Computed values

compound; symmetry; system; theory; cutoff frequency for 50% of the phonon heat transport [cm^-1]; cutoff frequency for 90% of the phonon heat transport [cm^-1]
CuGeS3; P21/m; at 600 K; r2SCAN+rVV10; 65; 134
RhNbO4; P2/c; at 600 K; r²SCAN; 79; 248
AuInS; P2_1/c, #14; at 600 K; r²SCAN; 31; 83
γ2-Al8Mn5; -; at 300 K; r²SCAN; 62; 148
Cs3Na2P3Sn; Cmce, #64; at 300 K; r2SCAN+rVV10; 27; 96
Cu6NbTaTe8; P-4m2, #115; at 600 K; r2SCAN+rVV10; 31; 58
BBaLiS3; P2_1/c, #14; at 300 K; r²SCAN; 32; 78
Sr3MnTi2O9; P-3m1; at 300 K; r2SCAN+U; 142; 373
Al2WO6; P-31m; at 600 K; r²SCAN; 120; 425
Be2O10P3Rb; C2/c, #15; at 600 K; r²SCAN; 88; 481
B2Mn3O6; Pnnm, #58; at 300 K; r2SCAN+U; 69; 204
Sr2BN2F; Pnma; at 600 K; r²SCAN; 55; 142
Y2MnSe4; Fd-3m; at 600 K; r2SCAN+rVV10; 30; 94
V2OF4; C2/c; at 600 K; r2SCAN+U; 73; 230
Sr2TmRuO6; P21/c; at 600 K; r²SCAN; 60; 194
K2Ni(CO3)2·4H2O; P2_1/c, #14; at 300 K; r2SCAN+U+rVV10; 41; 149